Computed values

| crystal | space group | case | theory | mean atomic volume [Å³ per atom] |
|---|---|---|---|---|
| SrCuO6I | P312 | -0.75% uniaxial strain along [1-100] | HISS | 13.3 |
| Br3 Ga2 H2 I1 | P3m1, no. 156 | - | r²SCAN+D3(BJ) | 20.3 |
| HfTaIn4 | P4/mmm | - | rev-vdW-DF2 | 22.6 |
| Nb1 S2 | R-3m, no. 166 | -1.5% biaxial strain in the (0001) plane | optB88-vdW | 19.8 |
| Mn5 Pb1 | Cmmm, no. 65 | - | PBEsol | 12.7 |
| Al2 Ba1 Cd3 Si2 Sr1 Zn1 | P1, no. 1 | - | r²SCAN+D3(BJ) | 22.6 |
| Ir1 Mo1 Ta1 Ti1 | F-43m, no. 216 | - | r2SCAN | 15.7 |
| Ag1 P1 Se1 | Pnma, no. 62 | - | PET-OMAD-S (machine-learned potential) | 22.0 |
| Al1 Pt2 Sr2 | Immm, no. 71 | - | rev-vdW-DF2 | 23.9 |
| Bi1 Lu1 O2 | R-3m, no. 166 | - | SevenNet-0 (machine-learned potential) | 18.0 |
| Mg1 O8 Sb4 | P-1, no. 2 | - | r²SCAN+D3(BJ)-ATM | 14.2 |
| Ni1 P3 Si2 | Imm2, no. 44 | +2% uniaxial strain along [100] | PBEsol | 17.1 |